First-principles data

Q: What does r2SCAN+rVV10 give for HfI4 adsorbed on AlN(0001) slab in which three of every four top aluminum atoms carry NH2 and the fourth carries NH3 (surface cell area 1.00 nm²) (remark: the polar slab has an unscreened field)?
A: The nearest-neighbor distance from the molecule's Hf to surface N is 2.24 Å, the maximum fractional increase in the molecule's Hf-I bond length upon adsorption is 13 % and the Bader charge of the adsorbate is -0.09 e.